DFT results

Hf4CuZn3 (P4/mmm) by r2SCAN meta-GGA -> 5d-projected electron count per Hf site in the occupied bands 3.5, centre of gravity of the occupied Hf 5d states with respect to the Fermi energy -2.04 eV, 3d-projected electron count per Cu site in the occupied bands 9.6, centre of gravity of the occupied Cu 3d states with respect to the Fermi energy -3.44 eV, 3d-projected electron count per Zn site in the occupied bands 9.9, centre of gravity of the occupied Zn 3d states with respect to the Fermi energy -7.44 eV
WF5 (C2/c) by r2SCAN+U+rVV10 -> average Bader volume of W 9.5 Å³, average Bader volume of F 13.9 Å³
Na3Mg2FeO6 (C2/m) by HSE06 hybrid DFT -> calculated Eg^dir 2.79 eV
Rb2TlTeSe (P21/m) by r2SCAN+rVV10 -> average net Bader charge per Rb atom 0.79 e, average net Bader charge per Tl atom 0.33 e, average net Bader charge per Te atom -0.76 e, average net Bader charge per Se atom -1.14 e
C15H12BrFN2O4 (P1) by r2SCAN+rVV10 -> shear modulus G 5.7 GPa, modulus of elasticity 14.9 GPa, Poisson coefficient 0.31, theoretical density 1.80 g/cc, bulk modulus 12.7 GPa, universal elastic anisotropy index 1.7
Fr2NbSCl5 (I4mm) by r2SCAN+rVV10 -> pressure derivative of the band gap -53.3 meV/GPa, calculated hydrostatic deformation potential of the gap (dE_g/dlnV) 0.80 eV, calculated volume deformation potential of the minimum direct band gap 0.70 eV, bulk modulus 15.1 GPa
HgGa2Br8 (C2/m) by r2SCAN+rVV10 -> electron effective mass m* 0.85 m_e
Pt7Ag4 (Cm) by r2SCAN meta-GGA -> plasma energy 4.18 eV, rms electron group velocity at EF 3.50 ×10⁵ m/s, resistivity–mean free path product (ρλ) 11.8 ×10⁻¹⁶ Ω m², smallest principal plasma frequency 2.84 eV, maximum plasma frequency 5.79 eV, electrical resistivity times electron mean free path (ρ·λ) for transport along the best axis 6.62 ×10⁻¹⁶ Ω m²
NaNbO(SeO3)2 (Cmc21) by r2SCAN+rVV10 -> shortest Se–O distance 1.65 Å, shortest Nb–O distance 1.82 Å, shortest Na–O distance 2.38 Å
Na3Pu2SbTe6 (C2/m) by r2SCAN+rVV10 -> heat of formation -1.08 eV atom⁻¹
SrLaAgTe2S (Cmcm) by r2SCAN+rVV10 -> ratio of bulk modulus to shear modulus 1.77, P-wave velocity VP 3.73 km/s, vt 2.12 km/s, Debye velocity 2.35 km/s, characteristic Debye temperature Θ 227 K, κL,min 0.47 W/m·K
Ca4CePa3N8 (R-3m) by r2SCAN meta-GGA -> heat of formation -1.65 eV atom⁻¹
LaPt2B (P6222) by r2SCAN meta-GGA -> abs. cross section per particle volume (small sphere in water, 400–700 nm) 15 μm²/μm³, abs. cross section per particle volume (small sphere in water, 700–1350 nm) 4.9 μm²/μm³
Ca3Rh2As3 (Cmcm) by r2SCAN meta-GGA -> average imaginary part of the interband relative permittivity (800–2500 nm) 18
Cs3MnCl6 (I4/mmm) by r2SCAN+U+rVV10 -> in-plane (ab) hole effective mass 26 m_e, mh* along c 0.70 m_e
Mg12RhCu6 (Im-3) by r2SCAN meta-GGA -> DOS at EF 0.25 per eV per atom
In2AlAs3 (I-4m2) by r2SCAN+rVV10 -> 5s-projected electron count per In site in the occupied bands 1.0, occupied In 5s band centre relative to the VBM -5.86 eV, 5p-projected electron count per In site in the occupied bands 1.7, 3p-projected electron count per Al site in the occupied bands 1.7, 4s-projected electron count per As site in the occupied bands 1.5, occupied As 4s band centre relative to the VBM -10.73 eV
YNiIr2B2 (Cmmm) by r2SCAN meta-GGA -> DOS at EF 0.30 per eV per atom
CuMnS2 (I-42d) by r2SCAN meta-GGA -> average Bader volume of Cu 13.2 Å³, average Bader volume of Mn 12.9 Å³, average Bader volume of S 24.9 Å³
Ca2Au4Zn3 (Cmce) by r2SCAN meta-GGA -> DOS(EF) (with SOC) 0.32 per eV per atom
PbInPuCl6 (P-31c) by r2SCAN+rVV10 -> heat of formation -1.75 eV atom⁻¹
TlCePa2O8 (I-4m2) by r2SCAN meta-GGA -> mean atomic volume 13.5 Å^3/atom
HoRh2B2C (I4/mmm) by r2SCAN meta-GGA -> 2p-projected electron count per C site in the occupied bands 3.4, centre of gravity of the occupied C 2p states with respect to the Fermi energy -4.36 eV
Li7CrN4 (P42/nmc) by r2SCAN meta-GGA -> N quadrupolar coupling magnitude 0.487 MHz, N NQR frequency ν_NQR (highest line) 0.376 MHz